Compound  Symmetry  System  Theory  Remark  Result
beta-Si3N4  -  point defect Fe_Si, N↑ − N↓ equivalent to 4 μB at q = 0 and 5 μB at q = -1  HSE06  the spin is unsure; may be a broken-symmetry spin state; from an extrapolated curve; such barriers missed their lab check, and real ones can be far lower  height of the crossing point above the initial-state minimum in the configuration coordinate diagram, hole capture at q = -1 0.01 eV; Eb (Marcus), hole capture, q = -1 0.00 eV
monoclinic HfO2  #14  point defect B_i, N↑ − N↓ equivalent to 0 μB at q = +1 and 1 μB at q = 0  HSE06  one charge is never the lowest (negative U); from an extrapolated curve; such barriers missed their lab check, and real ones can be far lower  electron capture barrier Eb (classical, CCD, initial charge state q = +1) 0.02 eV; electron capture barrier from Marcus theory (initial charge state +1) 0.05 eV
GaN  -  Li_Ga-V_N associate, net spin moment: 1 μB for charge 0, 0 μB for charge -1, metastable defect configuration for charge -1  HISS  one charge is never the lowest (negative U); such barriers missed their lab check, and real ones can be far lower  electron capture barrier Eb (classical, CCD, initial charge state q = 0) 0.38 eV; electron capture barrier from Marcus theory (initial charge state 0) 0.38 eV; Eb (Marcus), hole capture, q = -1 0.09 eV
Si  -  Te_Si-V_Si associate, N↑ − N↓ equivalent to 1 μB at q = -1 and 0 μB at q = -2  r2SCAN  it has rearranged away from the named sites; one vibration describes it poorly; such barriers missed their lab check, and real ones can be far lower  electron capture barrier Eb (classical, CCD, initial charge state q = -1) 0.07 eV
alpha-quartz SiO2  P3221  interstitial Pt, net spin 1 μB at charge -1 and 0 μB at charge -2, in a metastable form at charge -1  r2SCAN  one charge is never the lowest (negative U); such barriers missed their lab check, and real ones can be far lower  electron capture barrier Eb (classical, CCD, initial charge state q = -1) 1.36 eV; electron capture barrier from Marcus theory (initial charge state -1) 1.10 eV; Eb (Marcus), hole capture, q = -2 1.72 eV
4H-SiC  -  point defect Ca_Si, quasi-cubic Si site, spin moment 1 μB in charge state +1 and 2 μB in charge state 0  DD-r2SCAN  the spin is unsure; may be a broken-symmetry spin state; from an extrapolated curve; such barriers missed their lab check, and real ones can be far lower  height of the crossing point above the initial-state minimum in the configuration coordinate diagram, hole capture at q = 0 0.08 eV
beta-Ga2O3  C2/m  Li on Ga's site, on the Ga site with 4 O neighbours at a mean 1.84 Å, net spin 2 μB at charge 0 and 1 μB at charge -1  HISS  the host also self-traps holes; from an extrapolated curve; such barriers missed their lab check, and real ones can be far lower  height of the crossing point above the initial-state minimum in the configuration coordinate diagram, hole capture at q = -1 0.08 eV